Calculated properties

Within hybrid DFT (HSE06), AlIn3P4 [No. 121] (on the lattice of In3AlAs4) is found to have a min. optical phonon freq. at Γ (imag. as negative) of 83.65 cm^-1.

Within r2SCAN+D3(BJ), zirconium(IV) selenide [No. 166] (+1.5% biaxial strain in the (0001) plane) is found to have a ΔE vs. the undeformed cell of 4.691 meV/atom and a mean in-plane stress (negative in compression) of 1.906 GPa.